{"formula": "Sc4SbTe3", "sg": "No. 65", "case": "As on the Sb site (As_Sb), on 1 of 4 sublattice sites", "xc": "PBEsol", "ΔE_sub [eV]": -1.06}
{"formula": "MgNi2Cu3", "sg": "No. 12", "case": "Pt on the Cu site (Pt_Cu), on 1 of 18 sublattice sites", "xc": "PBEsol", "ΔE_sub [eV]": -0.85}
{"formula": "rhombohedral KNbO3", "sg": "R3m", "case": "Zr substituting for K, 1 in 7", "xc": "HSE06", "remark": "doubtful: it includes the strain energy of another functional's geometry", "ΔE_sub [eV]": 0.35}
{"formula": "Ba2Hg", "sg": "No. 139", "case": "Ga on the Hg site (Ga_Hg), on 1 of 9 sublattice sites", "xc": "PBEsol", "ΔE_sub [eV]": 0.33}
{"formula": "CaPd3Au2", "sg": "No. 191", "case": "Sr on the Ca site (Sr_Ca), on 1 of 6 sublattice sites", "xc": "r²SCAN+SOC", "remark": "doubtful: it includes the strain energy of another functional's geometry", "ΔE_sub [eV]": -0.20}
{"formula": "Ta2Mo3S5Se5", "sg": "No. 1", "case": "Bi on the Mo site (Bi_Mo) (next to 4 S and 2 Se), on 1 of 6 sublattice sites", "xc": "SevenNet-0 (machine-learned potential)", "remark": "doubtful: it includes the strain energy of another functional's geometry", "ΔE_sub [eV]": 3.30}
{"formula": "Fr2MgS2", "sg": "No. 72", "case": "Te on the S site (Te_S), on 1 of 12 sublattice sites", "xc": "PBEsol", "ΔE_sub [eV]": 0.80}
{"formula": "ordered Mg0.25Zn0.75Cu", "sg": "No. 123", "case": "In on the Zn site (In_Zn) (site 3 of 3), on 1 of 12 sublattice sites", "xc": "vdW-DF-cx", "remark": "doubtful: it includes the strain energy of another functional's geometry", "ΔE_sub [eV]": 0.57}
{"formula": "LaCoIn5", "sg": "No. 123", "case": "Pd on the Co site (Pd_Co), on 1 of 4 sublattice sites", "xc": "optB86b-vdW", "remark": "doubtful: it includes the strain energy of another functional's geometry", "ΔE_sub [eV]": -1.23}
{"formula": "La2Pd2O5", "sg": "No. 84", "case": "In on the Pd site (In_Pd), on 1 of 8 sublattice sites", "xc": "HSE06", "ΔE_sub [eV]": 0.02}
{"formula": "Co2Ge", "sg": "P4/nmm", "case": "In substituting for Ge, 1 in 8", "xc": "r2SCAN", "remark": "doubtful", "ΔE_sub [eV]": 1.02}
{"formula": "stannite CZTS", "case": "Zr on the Sn site (Zr_Sn), on 1 of 4 sublattice sites", "xc": "PBEsol", "ΔE_sub [eV]": -2.53}
{"formula": "Ta3RuSe8", "sg": "No. 8", "case": "Sb on the Se site (Sb_Se) (site 3 of 4), on 1 of 16 sublattice sites", "xc": "r2SCAN", "remark": "doubtful: it includes the strain energy of another functional's geometry", "ΔE_sub [eV]": 2.31}
{"formula": "YAlGe", "sg": "No. 139", "case": "Ga on the Al site (Ga_Al), on 1 of 10 sublattice sites", "xc": "PET-MAD-S 1.6 (machine-learned potential)", "ΔE_sub [eV]": 0.10}
{"formula": "C11b Cr2Al", "sg": "No. 139", "case": "Ge on the Al site (Ge_Al), on 1 of 9 sublattice sites", "xc": "PBEsol", "ΔE_sub [eV]": 0.02}
{"formula": "YPt2Ge", "sg": "Pnma", "case": "Si substituting for Ge, 1 in 8", "xc": "HSE06", "ΔE_sub [eV]": -0.54}
{"formula": "Sc3CoAl3Sn2", "sg": "P31m", "case": "In substituting for Al, 1 in 9", "xc": "MS-PBEl", "remark": "doubtful: it includes the strain energy of another functional's geometry", "ΔE_sub [eV]": 0.46}
{"formula": "AgTl3Te2", "sg": "No. 14", "case": "Cd on the Tl site (Cd_Tl) (12-fold site), on 1 of 12 sublattice sites", "xc": "r²SCAN+rVV10", "ΔE_sub [eV]": 0.86}
{"formula": "HfZr2TaSe8", "sg": "No. 10", "case": "Sb on the Se site (Sb_Se) (site 3 of 4), on 1 of 16 sublattice sites", "xc": "r²SCAN+rVV10", "remark": "doubtful", "ΔE_sub [eV]": 1.80}
{"formula": "cubic BaMoO3", "case": "Hf on the Mo site (Hf_Mo), on 1 of 8 sublattice sites", "xc": "r2SCAN", "remark": "doubtful", "ΔE_sub [eV]": -4.62}
{"formula": "SnSb2Te4", "sg": "No. 166", "case": "I on the Te site (I_Te) (3-fold site), on 1 of 16 sublattice sites", "xc": "r²SCAN+rVV10", "ΔE_sub [eV]": 0.16}
{"formula": "Ti8CN3", "sg": "No. 115", "case": "B on the N site (B_N) (site 1 of 2), on 1 of 6 sublattice sites", "xc": "optPBE-vdW", "remark": "doubtful: it includes the strain energy of another functional's geometry", "ΔE_sub [eV]": 3.62}
{"formula": "TiAg2Cu3Al4", "sg": "No. 8", "case": "Li on the Ag site (Li_Ag) (13-fold site), on 1 of 6 sublattice sites", "xc": "r²SCAN+SOC", "remark": "doubtful: it includes the strain energy of another functional's geometry", "ΔE_sub [eV]": -0.36}
{"formula": "Hf4ZnN3", "sg": "P63/mmc", "case": "Co substituting for Zn, 1 in 6", "xc": "r2SCAN", "ΔE_sub [eV]": 1.01}